Calculated properties

According to r2SCAN, Gd3Sn2Si [Cmcm] has a density of 7.77 g/cm³, an energy above competing phases of 40 meV/atom, a cohesive energy of 4.66 eV/atom and a states at Fermi level of 0.57 per eV per atom.
According to r2SCAN, CsIrO4 [Pbcm] has a density of 7.01 g/cm³, an energy above competing phases of 136 meV/atom, a cohesive energy of 4.07 eV/atom and a states at Fermi level of 0.64 per eV per atom.
According to r2SCAN+U, CrAsO3 [Pnma] has a density of 5.50 g/cm³.
According to r2SCAN+rVV10, CsCuO [Cmcm] has a density of 4.67 g/cm³, an energy above competing phases of -48 meV/atom and a cohesive energy of 3.68 eV/atom.
According to r2SCAN+D4, SO2Cl2 [Fdd2] has a density of 2.10 g/cm³ and an energy above competing phases of -83 meV/atom.
At the r2SCAN+U level, LaNiO3 [Pnma] shows a density of 7.16 g/cm³, an energy above competing phases of -41 meV/atom and a states at Fermi level of 0.11 per eV per atom. In the lab, LaNiO3 (perovskite, R-3c) shows a density of 7.212 g/cm³ (from unit-cell volume).
At the r2SCAN level, La2PtSi2 [C2/m] shows a density of 7.41 g/cm³, an energy above competing phases of 16 meV/atom, a cohesive energy of 5.64 eV/atom and a states at Fermi level of 0.44 per eV per atom.
At the PBE level, K3BiO4 [Pmn21] shows a density of 3.37 g/cm³, an energy above competing phases of 6 meV/atom and a cohesive energy of 3.50 eV/atom.
According to r2SCAN, Zr4SiP [I422] has a density of 6.21 g/cm³, an energy above competing phases of 8 meV/atom, a cohesive energy of 6.14 eV/atom and a states at Fermi level of 0.34 per eV per atom.
According to PBE, A15 V3Si has a density of 5.78 g/cm³, an energy above competing phases of -74 meV/atom, a cohesive energy of 5.64 eV/atom and a states at Fermi level of 1.91 per eV per atom. Measurements on it find a density of 5.706 g/cm³ (X-ray).
At the PBE level, monoclinic Rb2MoO4 shows a density of 3.67 g/cm³, an energy above competing phases of -175 meV/atom and a cohesive energy of 5.04 eV/atom. In the lab, it shows a density of 3.85 g/cm³.
At the r2SCAN+U level, LaCrO3 [R-3c] shows a density of 6.75 g/cm³ and an energy above competing phases of -126 meV/atom. In the lab, LaCrO3 (perovskite, Pnma) shows a density of 6.74 g/cm³.